First-principles data

Q: What does hybrid DFT (HSE06) give for antisite barium on the zinc sublattice in trigonal BaZnO2 (space group P3121)?
A: The (2+/+) level relative to the valence band maximum is 0.13 eV, the (2+/+) level's depth below the conduction band minimum is 3.81 eV, the (+/0) level relative to the valence band maximum is 0.59 eV and the (+/0) level's depth below the conduction band minimum is 3.35 eV.

Q: What does DFT (r2SCAN) give for scandium incorporated on the hafnium sublattice paired with lanthanum incorporated on the hafnium sublattice in monoclinic HfO2 (space group P21/c) (remark: the host may rearrange around La_Hf–Sc_Hf(+1); a lower state of La_Hf–Sc_Hf(+1) may be missing; the host may rearrange around La_Hf–Sc_Hf(0))?
A: The (+/0) level relative to the valence band maximum is 0.00 eV.

Q: What does r2SCAN+rVV10 with HSE06 band edges give for a hydrogen interstitial defect in cubic K3OI (space group Pm-3m) (remark: further charges may be stable)?
A: The (+/−) level relative to the valence band maximum is 2.21 eV and the (+/−) level's depth below the conduction band minimum is 0.16 eV.

Task: estimate the DD-RSH-CAM result for fluorine incorporated on the sulfur sublattice in cubic Zn4P6N12S (space group I-43m) (remark: further charges may be stable).
Answer: (+/−) level relative to the valence band maximum 4.38 eV, (+/−) level's depth below the conduction band minimum 2.46 eV, (−/3−) level relative to the valence band maximum 6.09 eV and (−/3−) level's depth below the conduction band minimum 0.76 eV